{"formula": "α-cristobalite SiO2(101) with 4.9 single silanols per nm²", "case": "band of the Si-O stretch of OH bonded to Si (mixed with the motion of the slab's own bonds; the higher in wavenumber of 2 such; 3 modes per cell) at the reacting site after the step O-MoCl4* + BEt3 → O-MoEtCl3* + BEt2Cl (earlier: MoCl5 binds at O-H and loses Cl as HCl), 1.6 nm² cell", "xc": "DFT-PBEsol", "remark": "the product may have lower forms", "average length of the stretching bonds [Å]": 1.632}
{"formula": "Ir(111) + 1/4 ML O (fcc hollows, 2×2)", "case": "band of the C-C stretch of CH bonded to two C and Ru (mixed with the bend of CH bonded to two C and Ru; C-C stretch of CH2 bonded to two C; the 3rd highest in wavenumber of 4 such; one mode per cell) at the reacting site after the step Ru(EtCp)2 → C14H17Ru* + H* (Ru(EtCp)2 dissociates at a C-H bond of an ethyl's CH3), cell covering 1.0 square nanometres", "xc": "DFT-PBEsol", "remark": "the product may have lower forms", "average length of the stretching bonds [Å]": 1.433}
{"formula": "Cl-terminated Ge(111) (one Cl per surface Ge atom)", "case": "band of the Ge-Cl stretch of Cl bonded to Ge (9 modes per cell), cell covering 1.2 square nanometres", "xc": "rev-vdW-DF2", "average length of the stretching bonds [Å]": 2.174}
{"formula": "adsorbate-free Si(100) with tilted dimers in a p(2×2) arrangement", "case": "band of the symmetric N-C stretch of CH3 bonded to N (the lower in wavenumber of 2 such; one mode per cell) at the reacting site after the step HfCp(NMe2)3 → Hf(C5H5)(NMe2)2* + NMe2*, cell covering 1.2 square nanometres", "xc": "r2SCAN+rVV10", "remark": "the product may have lower forms", "average length of the stretching bonds [Å]": 1.481, "Cartesian interatomic force constant along the bond [eV/Å²]": 16.8}
{"formula": "fluorinated wurtzite ZnO(10-10), with 11.9 F per nm²", "case": "band of the symmetric Zn-F stretch of F bonded to two Zn (4 modes per cell), 1.3 nm² cell", "xc": "rev-vdW-DF2", "average length of the stretching bonds [Å]": 1.955}
{"formula": "hydroxylated (0001) surface of α-Al2O3 at a bridging OH coverage of 15.3 nm⁻²", "case": "band of the antisymmetric Si-C stretch of CH3 bonded to Si (mixed with the Al-O stretch of OH bonded to two Al; rock of CH3 bonded to Si; 2 modes per cell) at the reacting site before the step O-SiMe3* + TiCl4 → O-TiCl3* + SiMe3Cl (earlier: SiMe3(NMe2) binds at O-H and loses NMe2 as HNMe2), cell covering 1.4 square nanometres", "xc": "r2SCAN+rVV10", "average length of the stretching bonds [Å]": 1.881, "Cartesian interatomic force constant along the bond [eV/Å²]": 13.8, "contribution of the assigned motion to the band [%]": 42}
{"formula": "(0001) surface of β-Si3N4 bearing 6.0 NH2 and 6.0 NH per square nanometer", "case": "band of the N-H stretch of weakly hydrogen-bonded NH bonded to two Si (3 modes per cell) at the reacting site before the step N-H* + HfCl4 → N-HfCl3* + HCl, cell covering 1.5 square nanometres", "xc": "rev-vdW-DF2", "average length of the stretching bonds [Å]": 1.032}
{"formula": "bare Mo(110)", "case": "band of the C-H stretch of CH3 bonded to N (the lower in wavenumber of 2 such; 2 modes per cell) at the reacting site before the step NMe2* + H* → HNMe2 (earlier: HNMe2 dissociates at a bond to H), 1.1 nm² cell", "xc": "r2SCAN+rVV10", "average length of the stretching bonds [Å]": 1.105, "Cartesian interatomic force constant along the bond [eV/Å²]": 25.8}
{"formula": "adsorbate-free Ru(0001)", "case": "band of the symmetric Si-C stretch of CH3 bonded to Ru and Si (one mode per cell) at the reacting site after the step SiHMe3 → SiMe3* + H*, cell covering 1.0 square nanometres", "xc": "DFT-PBEsol", "remark": "the product may have lower forms", "average length of the stretching bonds [Å]": 1.930}
{"formula": "amorphous InGaZnO4 surface model (OH coverage = 6.9 nm⁻²)", "case": "band of the Zn-O stretch of O bonded to Ga, In and Zn (mixed with the In-O stretch of O bonded to Ga, In and Zn; skeletal bend at Ga bonded to five O; one mode per cell) at the reacting site before the step O-H* + O-ZnEt* → (O)2Zn* + C2H6 (earlier: ZnEt2 binds at O-H and loses Et as C2H6), cell covering 1.2 square nanometres", "xc": "rev-vdW-DF2", "remark": "one small patch, and a learned potential made the glass", "average length of the stretching bonds [Å]": 1.882}
{"formula": "hydroxylated monoclinic HfO2(-111), with 2.3 terminal OH and 2.3 bridging OH per nm²", "case": "band of the symmetric C-H stretch of CH3 bonded to C (one mode per cell) at the reacting site after the step O-H* + Ru(EtCp)(dmpd) → O-Ru(EtCp)* + Hdmpd (dmpd = 2,4-dimethylpentadienyl), 1.3 nm² cell", "xc": "rev-vdW-DF2", "remark": "the product may have lower forms", "average length of the stretching bonds [Å]": 1.103}
{"formula": "zincblende ZnS(110) surface with one H2S adsorbed per surface Zn atom and 1/3 of the molecules dissociated to SH + H", "case": "band of the S-H stretch of hydrogen-bonded SH2 bonded to Zn (the lower in wavenumber of 2 such; one mode per cell) at the reacting site after the step S-H* + MoO2Cl2 → S-MoO2Cl* + HCl, cell covering 1.2 square nanometres", "xc": "rev-vdW-DF2", "remark": "the product may have lower forms", "average length of the stretching bonds [Å]": 1.389}